Computed values

Task: estimate the HSE result for the (001) surface of Sr2Ca2P2O (I4/mmm) (ending in Sr over P, from the bulk band edges).
Answer: ionization potential 3.3 eV

Task: estimate the HSE result for the (100) surface of Be4Te3Se (P-4m2) (ending in Be2TeSe over Be2Te2, from the bulk band edges).
Answer: ionization potential 5.7 eV

Q: What does HSE give for orthorhombic K₂GeAs₂ (1 1 0) (Ibam) (terminated by K over As, from the bulk band edges)?
A: The ionization potential is 2.5 eV.

Q: What does HSE give for triclinic ZnInGaTeSe₃ (0 0 1) (P1) (terminated by half a plane of Ga over 2 Se, from the bulk band edges)?
A: The ionization potential is 6.5 eV.

Task: estimate the r²SCAN result for orthorhombic K₂SnCl₄·H₂O (0 1 1) (Pnma) (terminated by K over ClH, from the bulk band edges).
Answer: ionization potential 5.8 eV

Task: estimate the r²SCAN+rVV10 result for orthorhombic BaSn₂S₅ (0 1 1) (Pccn) (terminated by S over S and S, from the bulk band edges).
Answer: ionization potential 6.3 eV

Q: What does r²SCAN give for the (001) surface of CsNaMoO4·2H2O (P212121) (ending in O over O and H, from the bulk band edges)?
A: The ionization potential is 7.4 eV.

Q: What does r²SCAN+rVV10 give for anti-Ruddlesden-Popper Ba₄Sb₂O (0 0 1) (I4/mmm) (terminated by Ba over Sb, from the bulk band edges)?
A: The ionization potential is 3.6 eV.

Q: What does HSE give for the (011) surface of PbTi2O5 (Pmmn) (ending in O over Pb, from the bulk band edges)?
A: The ionization potential is 6.4 eV.

Q: What does HSE give for the (10-12) surface of CdZnSeS (P3m1) (ending in half a plane of Cd over S, from the bulk band edges)?
A: The ionization potential is 6.8 eV.

Q: What does r²SCAN give for cubic ordered ZnTe₀.₁₂₅Se₀.₈₇₅ (1 0 0) (F4̄3m) (terminated by half a plane of Zn over 4 Se, from the bulk band edges)?
A: The ionization potential is 5.5 eV.

Task: estimate the HSE result for monoclinic ZnNiP₄O₁₂ (0 0 1) (C2/c) (terminated by O over O and O, from the bulk band edges).
Answer: ionization potential 10.1 eV

Q: What does r²SCAN give for the (010) surface of Ba4InIrO8 (Cmmm) (ending in O over Ba2O, from the bulk band edges)?
A: The ionization potential is 2.6 eV.

Q: What does HSE give for the (11-20) surface of BaMn2F6 (P-31m) (ending in 2 F over F, from the bulk band edges)?
A: The ionization potential is 6.3 eV.

Q: What does r²SCAN give for the (1 0 0) facet of monoclinic Sc₂(SeO₃)(SeO₄)(TeO₃) (P2₁/c) (terminated by half a plane of O over half a plane of O and Te, from the bulk band edges)?
A: The ionization potential is 7.5 eV.

Task: estimate the r²SCAN result for rhombohedral LiRuF₆ (101̄4) (R3̄) (terminated by F over F, from the bulk band edges).
Answer: ionization potential 9.2 eV